Crystal, Space group, Case, Method, Computed band gap [eV]
orthorhombic Ti₂BN, Cmcm, "(001) face, film thickness 6.0 Å", hybrid DFT (HSE06), 0.00
Sc5CuZn4, P4/mmm, "(101) surface, 9.6 Å film", r²SCAN+D3(BJ)-ATM, 0.00